DFT results

We ran B3LYP-D4/C-PCM with no outer waters on the aqueous species Ru(C2H7NO)2(H2O)2³⁺ (octahedral, doublet, ligand bound by 2 alcohol OH and 2 amine N, protonated at coordinated alcohol O ×2; ligand, in any protonation state: ethanolamine) and found that its shortest bond length from Ru to the ligand's alcohol OH is 2.019 Å, its longest bond length from Ru to the ligand's alcohol OH is 2.131 Å, its shortest bond length from Ru to the ligand's amine N is 2.064 Å, its longest bond length from Ru to the ligand's amine N is 2.083 Å, its shortest Ru–O_w bond distance is 2.035 Å and its max. ruthenium–water bond length r(Ru–O_w) is 2.090 Å.